Computed values

Formula & Symmetry & Case & Functional & Result \\
\hline
Y$_{6}$UO$_{12}$ & R$\bar{3}$ & - & HSE & electron Fermi-surface complexity factor calculated with the HSE06 hybrid functional 0.1; HSE06 minimum direct CB1–CB2 splitting near the CBM 0.69 eV; assured electron complexity factor (HSE06) 0.1; assured DOS mass m$_{d}$* for electrons from HSE06 9.39 m_e; minimum direct CB1–CB2 splitting near the CBM (HSE06, up to 5 eV) 0.69 eV \\
SrGaAsO & P6$_{3}$mc & - & HSE & calculated bandgap 2.23 eV \\
lime (CaO) & - & $\mathrm{P_{i}}$ center & the study of a defect (r²SCAN, against HSE06's band edges) & ΔH$_{f}$ of the defect at E$_{F}$ = E$_{VBM}$ + E$_{g}$/2 in its most favorable growth limit 6.11 eV; interstitial E$_{f}$ at E$_{F}$ = E$_{g}$/2 (elemental chemical potential) 5.78 eV \\
SmIr3B2 & P6/mmm & - & r²SCAN & calculated density 15.29 g/cc; decomposition energy (negative if stable) 20 meV atom⁻¹; electronic DOS g(E$_{F}$) 0.29 per eV per atom \\